Computed values

| Formula | Space group | System | Method | Remark | Result | expt. |
|---|---|---|---|---|---|---|
| TaN | - | (10-10) film, about 8 Å thick | WC | - | electron work function 4.39 eV | - |
| monoclinic PtPdSi2 (platinum palladium silicide) | No. 11 | (0 1 0)-oriented surface, 7.1 Å film | PBE | - | average nearest-neighbor distance 2.403 Å; separation of the film's two opposite outermost atomic planes 5.271 Å; shortest interatomic distance 2.363 Å | - |
| CsCl-type MgAu(1 1 0) | - | 18.4 Å film | PBEsol | - | average nearest-neighbor distance 2.796 Å; separation of the film's two opposite outermost atomic planes 16.20 Å; shortest interatomic distance 2.734 Å | - |
| rhombohedral In2AlGaO6 (indium aluminum gallium oxide) | No. 146 | - | LDA | - | average high-frequency dielectric constant 4.318; long-wavelength refractive index n∞ averaged over polarisation directions 2.078; signed birefringence (nε − nω) -0.068 | - |
| Pt3Zn3Ge2 | Pm | Mg substituting for Zn (next to 5 Pt and 1 Zn), 1 in 12 | MACE-MPA-0 (machine-learned potential) | doubtful: it relaxed to a cell whose proportions differ from the given one's by over 8% | substitutional energy -0.54 eV | - |
| tetragonal SrPd2Ge2 (strontium palladium germanide) | No. 139 | Pt_Pd, 1 in 10 | PET-OMat-S (machine-learned potential) | - | substitutional energy -0.18 eV | - |
| trigonal Zr2HfCN2 | No. 164 | - | PBE | - | DOS near EF (about ±0.4 eV) 0.290 states/eV per atom | - |
| orthorhombic Pt-Pd-Zn compound PtPdZn2(0 0 1) | No. 63 | 4.0 Å film | PBE | - | electron work function 4.60 eV | - |
| cubic SrB6 (strontium boride) | No. 221 | (1 1 0)-oriented surface, 11.8 Å film | SevenNet-0+D3(BJ) (machine-learned potential) | - | E_surf 2.63 J m⁻² | - |
| rhombohedral ScLa2FeO6 (scandium lanthanum iron oxide) | No. 148 | - | r²SCAN+rVV10 | not the ground state; doubtful | me* 2.11 m_e | - |
| Y2ScInN4 | R-3m | (11-20) surface, 6.7 Å film | PBE | - | E_vac − E_CBM 2.49 eV | - |
| monoclinic MoWTe2Se2 | No. 6 | - | LDA | - | harmonic mean of the directional hole effective masses 1.351 m_e | - |
| cubic Cs2O (cesium oxide) | No. 225 | - | LDA | - | calculated VBM–CBM gap 1.81 eV | Cs2O (R-3m): band gap 2.0 eV (n-type) |
| D022 Ga3Ta | - | - | PBEsol | - | DOS near EF (about ±0.4 eV) 0.261 states/eV per atom | - |
| orthorhombic Ru-Pt compound Ru3Pt(1 0 0) | No. 44 | 5.4 Å film | r2SCAN | - | average nearest-neighbor distance 2.512 Å; separation of the film's two opposite outermost atomic planes 4.220 Å; shortest interatomic distance 2.465 Å | - |
| Ca2PbO4 | Pbam | (010) surface, 9.7 Å film | MS2 | - | E_vac − E_CBM 3.28 eV | - |